First-principles data

At the RPBE//rev-vdW-DF2 level, the reaction Me-amd* + O* → CH3NC(CH3)NCH2* + OH* on Ru(0001) (Me-amd: N,N'-dimethylacetamidinate) (remark: not checked against measurements) shows a reaction energy (each species adsorbed separately) of 0.35 eV. According to RPBE//rev-vdW-DF2, the reaction N2H4* → 2 NH2* on Mo(110) precovered with 8.0 O per nm² (1.12 nm² cell) (remark: not checked against measurements) has a reaction energy (each species adsorbed separately) of -2.01 eV.